Computed values

When rhombohedral InSe is calculated with DFT-LDA, the average volume per atom is 28.2 Å³ per atom.
When BiSbAs2 in R3m (+1% uniaxial strain along [1-100]) is calculated with HSE06+D3(BJ), the average volume per atom is 26.1 Å³ per atom.
When AuNCO in Cmcm is calculated with PBEsol+D3(BJ), the average volume per atom is 14.1 Å³ per atom.
When GaAl3As2BiSb in No. 8 is calculated with PBEsol0, the average volume per atom is 25.9 Å³ per atom.
We ran r2SCAN+SOC on InAl3P2Sb2 in No. 8 (-1% biaxial strain in the (001) plane) and found that its average volume per atom is 25.5 Å³ per atom.
We ran HSE06 hybrid DFT on Co3Cd2B2 in No. 65 and found that its average volume per atom is 12.2 Å³ per atom.
When GaAl2BP4 in No. 38 is calculated with PET-OMAD-S (machine-learned potential), the average volume per atom is 18.0 Å³ per atom.
When Mg2CdZn3Te6 in No. 156 (+2.4% biaxial strain in the (0001) plane) is calculated with DFT-LDA, the average volume per atom is 31.2 Å³ per atom.